Al5NiMn4 [P4/mmm, No. 123] / AM05 / density of states within about 0.2 eV of the Fermi level: 0.518 states/eV per atom / spin polarisation near the Fermi level: -34.44 % / largest spin moment on one atom: 2.213 μB
Ga4C3 [R-3m, No. 166] / SevenNet-0 (machine-learned potential) (remark: without LO-TO splitting) / highest zone-center phonon: 635 cm⁻¹
In2AgAuNi2 [Amm2, No. 38] / HSE / calculated band gap: 0.0 eV
Co4Sc5Sb [P4/mmm, No. 123] / GGA-PBEsol / density: 5.978 g/cm³ / mean distance to the nearest neighbour: 2.700 Å / lattice constant a: 3.077 Å / lattice constant c: 17.08 Å / mean distance from the Sb site to its 12 nearest neighbours: 3.168 Å
ordered Sb2S1.5SeTe0.5 [P3m1, No. 156], +1.5% [1-100] uniaxial strain, lateral dimensions fixed / MACE-MPA-0+D3(BJ) (machine-learned potential) / energy relative to the unstrained cell: 1.072 meV/atom / uniaxial stress, positive in tension: 0.849 GPa
C3H7NO2Se [P2_12_12_1, No. 19], lattice fixed to that of C3H7NO2S / HSE06+D3(BJ) / calculated band gap: 5.5 eV
ordered Zn0.75Hg0.25S0.75Te0.125Se0.125 [Imm2, No. 44], under biaxial strain of -1.6% in the (001) plane / Stillinger-Weber (force field) / energy relative to the unstrained cell: 3.728 meV/atom / mean in-plane stress, positive in tension: -1.669 GPa
CuIrRuNb [Pmmm, No. 47], under biaxial strain of +2.4% in the (001) plane / r²SCAN / calculated band gap: 0.0 eV